zinc(II) oxide (ZnO), vacancy–Li complex (V_Zn–Li_Zn), charge -1, spin 1, about C1 symmetry, nucleus: Zn with 4 O at 1.95 to 1.97 Å, 1.97 Å from the atom with the most spin, the higher in isotropic coupling's size of 2 such / HSE06 (remark: the isotropic part lacks core polarization) / principal ⁶⁷Zn hyperfine value (smallest in size) -9.24 MHz / principal ⁶⁷Zn hyperfine value (middle in size) -9.68 MHz / principal ⁶⁷Zn hyperfine value (largest in size) -12.1 MHz
zinc-blende SiGe, Zn on the Si site (Zn_Si), an ordered alloy, charge 0, spin 1, about C3v symmetry, nucleus: Zn with 4 Ge at 2.37 to 2.46 Å, part of the defect, 2.46 Å from the atom with the most spin / HSE06 (remark: probably depends on the cell's size; rough, as it's sensitive to the k-mesh; the isotropic part lacks core polarization) / principal ⁶⁷Zn hyperfine value (smallest in size) -8.21 MHz / principal ⁶⁷Zn hyperfine value (middle in size) -8.21 MHz / principal ⁶⁷Zn hyperfine value (largest in size) -18.7 MHz